ordered In0.5Al0.5Te [Cm, monoclinic], +3% uniaxial strain along [100]; PBEsol; strain energy per atom: 3.647 meV/atom; σ (uniaxial, tension positive): 1.368 GPa
C4H12P10S8 [P-1, triclinic]; rVV10; lattice parameter along the a axis: 5.927 Å; length of lattice vector b: 8.507 Å; unit-cell parameter c: 11.83 Å; density: 1.854 g/cc; average nearest-neighbor distance: 1.626 Å; minimum distance from P to its nearest neighbors: 1.411 Å
Sc3PtAu2 [P4/mmm, tetragonal], on the lattice of Sc3PtNi2; optB88-vdW+SOC (remark: doubtful); electronic density of states near the Fermi level (within about 0.2 eV): 0.716 states/eV per atom
Rb2LiAsF6 [Fm-3m, cubic]; DD-RSH-CAM; calculated minimum direct band gap: 8.882 eV